Computed values

AgCuBi2Se4 (space group I-4), at p = 4 GPa | PBEsol (remark: without LO-TO splitting) | highest zone-center phonon 227 cm⁻¹
SbNTe (space group P21/c), +1% (001) biaxial strain | PET-OMat-S+D3(BJ) (machine-learned potential) (remark: doubtful: it relaxed to a cell whose proportions differ from the given one's by over 8%; without LO-TO splitting) | highest zone-center phonon 2406 cm⁻¹
Ga5BAs6 (space group Pmm2) | r2SCAN (remark: without LO-TO splitting) | highest zone-center phonon 581 cm⁻¹
spinel MgV2O4 (space group Fd-3m), -1.6% uniaxial deformation along [001] | r2SCAN (remark: not the ground state; doubtful: the result may have an error that comes from the set-up or the analysis; without LO-TO splitting) | highest zone-center phonon 703 cm⁻¹